With r²SCAN+rVV10, we obtain for Pb₆S₅ in C2/m, no. 12 a density of 7.78 g/cm³, an energy above competing phases of 100 meV/atom, a cohesive energy of 3.60 eV/atom and a states at Fermi level of 0.05 per eV per atom.

With r2SCAN, we obtain for Zr3Cu2Tl2 in Cmmm a density of 9.84 g/cm³, an energy above competing phases of 38 meV/atom, a cohesive energy of 4.31 eV/atom and a states at Fermi level of 0.54 per eV per atom.